DFT-r2SCAN gives a free-standing 1.75 nm thick (110) film of Au (Fm-3m) (12 atomic layers) a geometry-optimised interlayer separation (layers 1 and 2 from the top) of 1.262 Å, a geometry-optimised interlayer separation (layers 2 and 3 from the top) of 1.587 Å and a geometry-optimised interlayer separation (layers 3 and 4 from the top) of 1.407 Å.
DFT-r2SCAN gives an unsupported (110) film with a thickness of 0.72 nm, made of Al<sub>3</sub>Sc (Pm-3m, no. 221) (ordered array of 4.2 chlorine adatoms per nm² on the upper face of 5 atomic layers ending in aluminum on both sides) a geometry-optimised interlayer separation (layers 1 and 2 from the top) of 1.385 Å, a geometry-optimised interlayer separation (layers 2 and 3 from the top) of 1.500 Å and a geometry-optimised interlayer separation (layers 3 and 4 from the top) of 1.504 Å.
DFT-r2SCAN predicts that an unsupported (11-20) film with a thickness of 1.13 nm, made of MoP (P-6m2, no. 187) (thickness of 7 atomic planes) (remark: magnetic here, unlike the bulk, perhaps spuriously) has a geometry-optimised interlayer separation (layers 1 and 2 from the top) of 1.572 Å, a geometry-optimised interlayer separation (layers 2 and 3 from the top) of 1.608 Å and a geometry-optimised interlayer separation (layers 3 and 4 from the top) of 1.628 Å.
DFT-r2SCAN gives an unsupported (001) film with a thickness of 0.64 nm, made of TiSi<sub>2</sub> (Fddd, no. 70) (a < b < c setting, 3 atomic planes, ordered Cl adatoms on the top face, coverage 5.1 nm⁻²) a geometry-optimised interlayer separation (layers 1 and 2 from the top) of 2.152 Å and a geometry-optimised interlayer separation (layers 2 and 3 from the top) of 2.163 Å.
DFT-r2SCAN predicts that a free-standing 1.13 nm thick (110) film of CoSi2 (Fm-3m) (6 atomic layers) has a geometry-optimised interlayer separation (layers 1 and 2 from the top) of 1.834 Å, a geometry-optimised interlayer separation (layers 2 and 3 from the top) of 1.891 Å and a geometry-optimised interlayer separation (layers 3 and 4 from the top) of 1.866 Å.
DFT-r2SCAN gives an unsupported (10-10) film with a thickness of 2.35 nm, made of Ru (P6<sub>3</sub>/mmc, no. 194) (20-atomic-layer slab, Ru-terminated on both sides with an unrelaxed first interlayer spacing of 0.78 Å) (remark: magnetic here, unlike the bulk, perhaps spuriously) a geometry-optimised interlayer separation (layers 1 and 2 from the top) of 0.687 Å, a geometry-optimised interlayer separation (layers 2 and 3 from the top) of 1.544 Å and a geometry-optimised interlayer separation (layers 3 and 4 from the top) of 0.775 Å.
DFT-r2SCAN gives an unsupported (111) film with a thickness of 0.69 nm, made of Al (Fm-3m, no. 225) (3-atomic-layer slab, ordered Cl adsorption on the top side at a coverage of 7.3 × 10¹⁴ atoms/cm²) (remark: partly reconstructed from the ideal cut) a geometry-optimised interlayer separation (layers 1 and 2 from the top) of 2.386 Å and a geometry-optimised interlayer separation (layers 2 and 3 from the top) of 2.431 Å.
DFT-r2SCAN gives an unsupported (100) film with a thickness of 0.67 nm, made of Mo<sub>3</sub>Si (Pm-3n, no. 223) (5 atomic layers thick, with two Mo/Si-terminated surfaces) a geometry-optimised interlayer separation (layers 1 and 2 from the top) of 0.989 Å, a geometry-optimised interlayer separation (layers 2 and 3 from the top) of 1.314 Å and a geometry-optimised interlayer separation (layers 3 and 4 from the top) of 1.314 Å.
DFT-r2SCAN predicts that an unsupported (111) film with a thickness of 0.62 nm, made of NiSi<sub>2</sub> (Fm-3m, no. 225) (slab of 6 atomic layers cleaved to leave Si 0.78 Å above the underlying Ni plane on each face) has a geometry-optimised interlayer separation (layers 1 and 2 from the top) of 0.694 Å, a geometry-optimised interlayer separation (layers 2 and 3 from the top) of 0.696 Å and a geometry-optimised interlayer separation (layers 3 and 4 from the top) of 1.632 Å.